Simulation summary

B1WC gives a neutral B vacancy (site 3 of 3) in Fe3B7O13Cl (R3c) (48-atom cell) a computed maximum bandgap in the neighbourhood of the Fermi energy of 1.277 eV, a computed energy gap between occupied and unoccupied states of 0.935 eV, a net spin magnetisation per cell of 27 μ_B and a maximum site-projected spin moment of 4.055 μ_B.

GGA-PBEsol predicts that intermetallic Ni3AuInBi (P3m1, no. 156) has a volume of 15 Å3/atom.

r2SCAN meta-GGA gives Fe9ReGe8 (P-62m) (far pair) a lattice parameter along the a axis of 8.579 angstrom, a length of lattice vector c of 8.364 angstrom and a closest separation of the Re atom pair of 4.182 angstrom.

GGA-PBEsol gives Bi2OSF2 (Pmc21, no. 26) a ΔHf of -1.5 eV per atom.

HISS predicts that the (010) surface of Ag4SiSe4 (Cm) (8.8 Å film) has an IP of 6.3 eV.

DFT-LDA gives Mg substituting for In in Y5Ag2In (I4/mcm) (1 in 4) a N(E) within ~0.4 eV of EF of 1.293 states/eV per atom.

GGA-PBEsol predicts that W2Mo2Co (Cm) has a lowest Γ-point phonon frequency excluding acoustic modes (imaginary reported as negative) of 134.6 1/cm.

OFR2 predicts that barium substituting for zirconium in t-zirconium(IV) oxide (1 in 16) (remark: doubtful: it includes the strain energy of another functional's geometry) has a substitution energy E_sub of 6.4 eV.

HSE06 hybrid DFT predicts that a neutral sulfur vacancy defect (site 4 of 5) in MgZn5S5Se (R3m, no. 160) (36-atom cell) has a mean outward displacement of first-shell atoms from the defect site of -0.283 angstrom and a max. displacement of host atoms of 0.439 angstrom.

PBEsol+D3 predicts that mercury(II) sulfide (Pnma, no. 62) has an orientationally averaged effective hole mass (harmonic average) of 0.733 m₀.

HSE06 hybrid DFT predicts that InGa3NAs3 (Pm) has a N(E) within ~0.4 eV of EF of 0.024 states/eV per atom.

r2SCAN meta-GGA gives a (110)-oriented surface of intermetallic TaRuCoGa (F-43m, no. 216) (6.4 Å film) a total magnetic moment per atom of 0.2 μB per atom.

r2SCAN+D3(BJ)-ATM gives gallium substituting for indium (site 1 of 5) in In5AlP2As4 (P1, no. 1) (1 in 15) a computed maximum bandgap in the neighbourhood of the Fermi energy of 0.819 eV and a computed energy gap between occupied and unoccupied states of 0.819 eV.

MS1 predicts that MnBi2S4 (I41/amd) has a maximum site-projected spin moment of 4.249 μ_B.

DFT-LDA gives bromine substituting for tellurium (3-fold site) in Sn2Te3 (tin telluride) (R-3m, no. 166) (1 in 21) (remark: doubtful: it includes the strain energy of another functional's geometry) a substitution energy E_sub of -1.1 eV.

HSE06 hybrid DFT gives intermetallic La2Au4ZnGa3 (C222, no. 21) a N(E) within ~0.4 eV of EF of 0.454 states/eV per atom.